DFT results

We ran DFT-r2SCAN on YAsSe (Pnma) and found that its magnetic moment is 0.00 μB/atom.
When WBaO4 (Cmcm) is calculated with DFT-r2SCAN, the density is 5.54 g/cm³, the energy above competing phases is 57 meV/atom and the cohesive energy is 6.38 eV/atom. Experimentally, WBaO4 (tetragonal, I41/a) has a density of 6.4 g/cm³.
We ran DFT-r2SCAN on AlNiSi (F-43m) and found that its formation energy is -0.53 eV/atom.
When AsO2F (C2/m) is calculated with DFT-r2SCAN, the density is 4.08 g/cm³ and the cohesive energy is 3.75 eV/atom.
When Al3ErC3 (Pnma) is calculated with DFT-r2SCAN, the volume is 12.3 Å³/atom.
We ran DFT-r2SCAN on Eu3B2O6 (R-3m) and found that its formation energy is -2.98 eV/atom.
When NiTi (P31m) is calculated with DFT-r2SCAN, the largest atomic moment is 0.37 μB, the magnetisation is 0.17 T, the size of the spin polarisation at Fermi level is 28 % and the lead of parallel spins over the best other order is 22 meV per magnetic atom.
We ran DFT-r2SCAN on MgO (F-43m) and found that its magnetic moment is 0.00 μB/atom.
We ran r2SCAN+rVV10 on Ta2Cu3Tl3S8 (C2) and found that its density is 6.19 g/cm³, its energy above competing phases is -7 meV/atom and its cohesive energy is 4.55 eV/atom.
We ran DFT-PBE on Eu3NaO2F3 (R3m) and found that its formation energy is -3.00 eV/atom.
When OsLaSr2O6 (P21/c) is calculated with DFT-r2SCAN, the lead of parallel spins over the best other order is -32 meV per magnetic atom.
We ran r2SCAN+rVV10 on HfMgRb2S4 (C2) and found that its formation energy is -1.61 eV/atom.
When AlMn5Te8 (P3m1) is calculated with r2SCAN+rVV10, the formation energy is -0.46 eV/atom.
We ran DFT-HSE06 on HfGa2O5 (Cmcm) and found that its calculated band gap is 5.21 eV.
We ran a learned potential, at 300 K with vibrations, on a structure that the potential relaxed and DFT didn't on Al6Pt5Y3 (Immm) and found that its volume at 300 K with vibrations by a learned potential is 17.56 Å³ per atom.
When spinel Ni3S4 is calculated with DFT-PBE, the formation energy is -0.39 eV/atom. Experimentally, Ni3S4 (Fd-3m) has a formation enthalpy of -301.2 kJ/mol (298 K).
We ran DFT-PBE on L12 GaFe3 and found that its magnetoelastic coupling |b| in PBE is 17.20 MJ/m³.
When AgPt2Si (Cmcm) is calculated with DFT-r2SCAN, the formation energy is -0.46 eV/atom.
We ran DFT-r2SCAN on Ba(ClO4)Cl (Pmn21) and found that its volume is 17.4 Å³/atom.
We ran r2SCAN+U on InAsF6 (R-3m) and found that its formation energy is -2.27 eV/atom.
When defect chalcopyrite Ga2HgTe4 (I-4) is calculated with a fit to the RPA's screening (on r2SCAN's bands), the inverse range of the screening is 1.16 Å⁻¹.
We ran DFT-r2SCAN on VFe2B2 (Cmmm) and found that its calculated band gap is 0.00 eV.
When Y2TlO3Cl3 (P-3m1) is calculated with DFT-HSE06, the calculated band gap is 2.33 eV.
When BiEuO4 (C2/c) is calculated with r2SCAN+rVV10, the largest atomic moment is 5.94 μB, the magnetisation is 0.00 T and the lead of parallel spins over the best other order is -1 meV per magnetic atom.
We ran DFT-r2SCAN on cubic perovskite Rh3ScB and found that its magnetic moment is 0.06 μB/atom.
When Gd2LuCoS6 (P21/c) is calculated with DFT-r2SCAN, the calculated band gap is 0.89 eV.
When RuInCa2O6 (C2/m) is calculated with DFT-r2SCAN, the volume is 12.3 Å³/atom.
We ran DFT-r2SCAN on CrThP (P4/nmm) and found that its largest atomic moment is 3.16 μB, its magnetisation is 0.00 T, its size of the spin polarisation at Fermi level is 0.0 % and its lead of parallel spins over the best other order is -299 meV per magnetic atom.
When ThMnN2 (P4/mmm) is calculated with DFT-r2SCAN, the density is 10.02 g/cm³, the energy above competing phases is -64 meV/atom, the cohesive energy is 6.11 eV/atom and the states at Fermi level is 0.07 per eV per atom.
We ran DFT-r2SCAN on Ir2CeB2 (Fddd) and found that its largest atomic moment is 0.96 μB, its magnetisation is 0.17 T, its size of the spin polarisation at Fermi level is 29 % and its lead of parallel spins over the best other order is 3 meV per magnetic atom.
When VLi4O4F (Cc) is calculated with DFT-r2SCAN, the volume is 10.4 Å³/atom.
When Ni2ReW (Pmmn) is calculated with DFT-r2SCAN, the volume is 12.8 Å³/atom.